[PBEsol (partly with r2SCAN force constants) + T-matrix and Boltzmann transport] ZnTe (zinc telluride), Sn at the Te position, charge -2, no free-carrier scattering, 1e20 defects/cm³ (remark: the same calculation in r2SCAN missed its lab check on dopants that give free carriers; the defect's scattering is probably a little low; the change in the bonds probably reaches beyond the atoms calculated): defect contribution to the mean phonon scattering rate at 0.5 THz = 0.10 ns⁻¹, defect contribution to the mean phonon scattering rate at 1 THz = 5.5 ns⁻¹, defect contribution to the mean phonon scattering rate at 1.5 THz = 85 ns⁻¹, defect contribution to the mean phonon scattering rate at 2 THz = 54 ns⁻¹